DFT results

| Formula | Symmetry | Case | Theory | Remark | Result |
|---|---|---|---|---|---|
| OH-terminated amorphous TiO2 (4.1 OH nm⁻²) | - | reaction O-H* + TiCl4 → O-TiCl3* + HCl at a full inhibitor layer of butanethiol (bound by BuSH + OH* → C4H9S* + H2O; 2.7 per nm²), supercell area of 1.46 nm² | HSE06-D3(BJ)//r2SCAN+rVV10 | not checked against measurements; an unconfirmed saddle; one patch of a glass that a learned potential made | transition-state energy referenced to the reactants at infinite separation -0.90 eV; barrier height measured from the adsorbed state 0.95 eV; ETS(inhibited) − ETS(uninhibited), each at its best site 0.39 eV |
| α-quartz silicon dioxide | - | S on the O site neighboring S on the O site (S_{O}–S_{O}), charge +2, atom: S with 1 S at 2.13 Å and 2 Si at 2.21 to 2.32 Å, part of the defect | HSE06 ΔSCF on r2SCAN geometries | such values missed their lab check, which had only other elements; less sure, as charge may have moved towards the hole | S 2p binding energy minus that of sulfur substituting for oxygen in charge state 0 4.31 eV |
| the gas-phase ion-pair formation e⁻ + H3PO4 → PO(OH)2⁺ + OH⁻ + e⁻ | - | parent molecule: phosphoric acid | PBE0-D3(BJ)//ωB97X-D3(BJ) | not checked against measurements | thermodynamic threshold energy at 0 K 11.56 eV |
| gaseous Ca(OtBu)2 | - | - | PBE0-D3(BJ) | - | d(Ca-O), centre to ligand 2.024 angstrom; IAO partial charge of the central Ca atom 1.90 e; central-atom Ca charge from Bader charge analysis 1.63 e |
| OH-terminated amorphous HfO2 (6.7 OH nm⁻²) | - | reaction C3H7Cl2Si* + H2O → C3H8Cl2OSi + H* at a full inhibitor layer of trichloro(propyl)silane (bound by Si(nPr)Cl3 + H* → SiC3H7Cl2* + HCl; 2.5 per nm²), 1.19 nm² periodic slab, gas held at 10 Pa | transition-state theory on rev-vdW-DF2//r2SCAN+rVV10 | r2SCAN+rVV10 missed its lab check on layers' densities and losses; a higher saddle may lie on the way; a lower path may exist; one patch of a glass that a learned potential made; other bonds change too; with estimated vibrations | log10(k/s⁻¹) from the adsorbed state at 250 °C -2.2 |
| (10-10) surface of AlN with one NH2 group bonded to each outermost aluminum and one hydrogen atom to each outermost nitrogen | - | band of the symmetric N-H stretch of weakly hydrogen-bonded NH2 bonded to Al and Hf (one mode per cell) at the reacting site after the step N-H* + Hf(NMe2)4 → N-Hf(NMe2)3* + HNMe2, simulation cell of 0.9 nm² | rev-vdW-DF2 | the product may have lower forms | ω_harm 3252 cm^-1 |
| vapor-phase conversion of RhCl3 and Si2H6 into RhHCl2 and SiH3SiH2Cl by exchange of ligands | - | - | CCSD(T)//ωB97X-D3(BJ) | not checked against measurements; a ground state's spin is unsure; its basis overbinds saddles with such heavy atoms, so the barrier is probably too low | enthalpy of activation at 298 K (triplet pathway, from separated reactants) -59.4 kJ mol⁻¹ |
| layered hexagonal (held flat) Al0.75Sc0.25N with Si on 12.5% of the cation sites and compensating vacancies on 4.17% of the cation sites | - | stress-free, one quasi-random Al28Sc12Si6N48 cell | DFT (LDA) | not checked against measurements | unit-cell parameter a 3.361 angstrom; lattice parameter c 4.199 angstrom |
| reaction Mo(N(CH3)2)4* → Mo(N(CH3)2)3* + N(CH3)2* on Mo(110) | - | - | harmonic transition-state theory on rev-vdW-DF2 | this method missed its lab check on barriers | log₁₀ of the forward rate constant kf (s⁻¹) at 200 °C 12.4; log₁₀ of the forward rate constant kf (s⁻¹) at 300 °C 12.5; log₁₀ of the forward rate constant kf (s⁻¹) at 400 °C 12.6; lg(k_rev/s⁻¹) at 300 °C, site-normalised, unit coverages -2.4; base-10 logarithm of the reactive sticking coefficient at 300 °C 0.0 |
| a free-standing (111) film of 5 cation layers cut from monoclinic (P21/c) Hf0.5Zr0.5O2 | - | Hf and Zr in alternate planes, with 4 H2O taken up on each face per 49 Å² cell | r2SCAN+rVV10 | not checked against measurements; sensitive to the arrangement of H | mean cation–O bond length for 3-coordinate O on the higher-vacuum-level side 2.11 angstrom; average Bader charge of 3-fold cation-coordinated oxygen at the higher-vacuum-level surface -1.31 e; mean cation–O bond length for 4-coordinate O on the higher-vacuum-level side 2.18 angstrom; average Bader charge of 4-fold cation-coordinated oxygen at the higher-vacuum-level surface -1.35 e; average bond distance d_avg on the higher-vacuum-level face for OH coordinated by 1 cation 2.11 angstrom; average Bader charge of OH bonded to 1 cation on the surface with the higher vacuum level -0.69 e |
| oxygen vacancy (V_O) close to the interface between amorphous HfO2 and amorphous Al2O3 | - | interface 2, depth 3.1 Å into a-Al2O3, 3 aluminum neighbors | DFT-HSE06 | one site in one model; a metastable level; the defect moves or rebonds away from this site; not converged with the cell's size; a lower structure may be missing; this method missed its lab check | Et − Ev (+2/+1), a-HfO2 4.30 eV; E_CBM(a-HfO2) − ε(+2/+1) 1.25 eV; Et − Ev (+2/+1), a-Al2O3 4.18 eV; E_CBM(a-Al2O3) − ε(+2/+1) 1.26 eV |
| amorphous In-Ga-Zn oxide (In:Ga:Zn = 3:1:2) | - | O atom (bonded to 3 In; 3.12 Å from the defect) at an O vacancy (charge 0; the missing O was bonded to 2 In and 1 Ga; nearest metals In at 1.7 Å, In at 1.9 Å, Ga at 2.3 Å, In at 3.3 Å and In at 3.7 Å) | DFT-r2SCAN | not checked against measurements; a learned potential made the glass; it may ionize in a larger cell; with the core hole its sign may differ | initial-state contribution to the O 1s binding energy shift from the average over O atoms in the defect-free film 0.04 eV; initial-state contribution to the O 1s binding energy shift, referenced to the same atom with no defect present -0.20 eV |
| the gas-phase reaction Ir(allyl)(CO)2 → Ir(CO)2 + allyl | - | - | r2SCAN-D4//PBE0-D3(BJ) | not checked against measurements; spin-orbit coupling is treated only roughly | bond dissociation enthalpy at 298 K 327.1 kJ mol⁻¹ |
| elementary step AlCl3* → AlCl2* + Cl* on the Al-terminated (001) surface of θ-phase CuAl2 at a preadsorbed Cu coverage of 21.9 nm⁻² | - | A = 1.46 nm² | harmonic transition-state theory on optB88-vdW//rev-vdW-DF2 | the same calculation in rev-vdW-DF2 missed its lab check on clean surfaces' barriers; the surface itself rearranges; the layer rearranges into a lower form than its reference; an adsorbed state may be short-lived; the layer has a lower arrangement that the search missed; the barrier may be too high, as the path starts above the reactants' lowest state; the saddle has no imaginary mode on a rigid slab; counts from the reactant's rearranged layer; the top may be too high, as its layer is in a higher form than the reactant's; the layer is metastable; the saddle is mainly another motion than the bond's breaking; may be too fast, as any rise to the separated fragments isn't counted | log₁₀ of the forward rate constant kf (s⁻¹) at 200 °C 1.3; log₁₀ of the forward rate constant kf (s⁻¹) at 300 °C 3.3; log₁₀ of the forward rate constant kf (s⁻¹) at 400 °C 4.6 |
| CoH adsorbate on CoSi2(111), Si-terminated | - | - | RPBE//rev-vdW-DF2 | the same calculation in rev-vdW-DF2 missed its lab check | ΔEf vs. Co(s) and H2(g) -0.45 eV |
| anatase TiO2 with 6 Ge for Ti in 8 formula units | - | one quasi-random cell, stress-free, space group C2/m, the ideal anatase cell's axes a ≤ b | DFT-PBEsol | not checked against measurements | cell parameter a 3.720 angstrom; unit cell parameter b 3.733 angstrom; c 9.288 angstrom; cell volume per formula unit 32.25 Å³; max(abs(α − 90°), abs(β − 90°), abs(γ − 90°)) 0.1 degrees |
| Si–N bond cleavage in the silicon nitride cluster model Si(NH2)3-N(SiH3)2 by HF with acetic acid in aqueous solution | - | with 3 extra waters treated explicitly, 1 mol L⁻¹ preassembled etchant, via an associative path other than the lowest path identified | LC-ωPBE-D3(BJ)/SMD//B3LYP-D4 | this method missed its lab check; ωB97M-V's Si-N barriers are far below those from measured etch rates | free energy of activation ΔG_act (25 °C, max. rise from reactants or any prior minimum) 88.7 kJ mol⁻¹ |
| SnF4 in its bulk form | I4/mmm | etch reaction SnF4(s) + NH3(g) → SnF4(NH3)(g) | rev-vdW-DF2//r2SCAN+rVV10 | only r2SCAN+rVV10 has a lab check's verdict | energy of the overall reaction per atom removed 0.26 eV |
| adlayer of AlF on the Al-terminated (110) surface of Al3Ta | - | A = 1.4 nm² | RPBE//rev-vdW-DF2 | not checked against measurements; at best metastable in rev-vdW-DF2 | E_ads per adsorbate at 8.6 nm⁻² (average, negative = bound) -1.46 eV; E_ads per adsorbate at 12.9 nm⁻² (average, negative = bound) -1.33 eV |
| Cd + Ir system (two neutral atoms in free space) | - | energies in the center-of-mass system, classical scattering by the repulsive branch of the lowest state identified | scalar-relativistic PBE0 | not checked against measurements | transport cross-section σtr at E = 100 eV 5.47 Å²; transport cross-section σtr at E = 300 eV 3.57 Å²; transport cross-section σtr at E = 1000 eV 2.08 Å²; transport cross-section σtr at E = 3000 eV 1.18 Å² |
| substitutional S at the Mo site 4.1 Å below the Si-terminated Mo3Si(110) surface | - | - | RPBE on rescaled rev-vdW-DF2 geometries | the same calculation in rev-vdW-DF2 missed its lab check on pure metals | ΔE for host + H2S(g) → host with S replacing one Mo + H2(g) + Mo(s) 2.18 eV |
| Si0.5Ge0.5(100)(2×1) with one H per dimer atom, after H-to-Cl exchange of 0.8 H/nm² | - | removal of one surface atom as SiCl(g), cell area 1.23 nm² | rev-vdW-DF2//r2SCAN+rVV10 | not checked against measurements; an upper bound; one random arrangement of the alloy | lowest removal energy found among the sites, with any ligands supplied by the surface 5.12 eV |
| Pca2₁ ZrO2 with 3.12% Mg on cation sites, compensated by vacancies on 1.56% of O sites | - | (001) epitaxial film, +2% biaxial strain, alloy modeled by one Zr31MgO63 SQS | DFT-r2SCAN | not checked against measurements | mean static dielectric constant at fixed strain 28.3; static dielectric constant normal to the film at fixed strain 30.3; mean electronic dielectric constant 4.93; long-axis (a) static dielectric constant, strain-clamped 22.2; clamped static relative permittivity along b 32.3; static dielectric tensor component ε33 at fixed strain, with 3 along the polar axis c 30.3 |
| rutile TiO2 with 2 Nd for Ti and 1 O vacancy in 16 formula units | - | lowest arrangement found, stress-free, space group P1, the ideal rutile cell's axes a ≤ b | r2SCAN+rVV10 | not checked against measurements; the rutile cell is partly reconstructed; the rutile cell can't hold a distortion that may lower it; undoped rutile TiO2 comes out much too soft; includes local shifts around the defects | average polar shift of Ti in the a direction 0.052 angstrom; average Ti polar off-centering along b 0.046 angstrom; site-averaged Ti polar displacement δc 0.028 angstrom |